1. Fe3GaSi2 (P6/mmm): HSE03 net moment 0.00 μB/atom
2. SrPt2SiAl (I-4m2), on the lattice of SrPt2GaAl: DFT (PBEsol) density of states within about 0.2 eV of the Fermi level 0.477 states/eV per atom, Drude plasma energy (mean over directions) 5.562 eV, Drude plasma energy (in the basal plane) 6.390 eV, Drude plasma energy (along c) 3.339 eV, resistivity times mean free path, ρλ (mean over directions) 11.28 10⁻¹⁶ Ω m², resistivity times mean free path, ρλ (in the basal plane) 8.591 10⁻¹⁶ Ω m²
3. SrMgAl4 (P6/mmm), +2% uniaxial strain along [11-20], other dimensions held: HISS density of states within about 0.2 eV of the Fermi level 0.383 states/eV per atom
4. TaNbAgCl12 (P1): r²SCAN+D3(BJ)-ATM energy of formation -1.36 eV/atom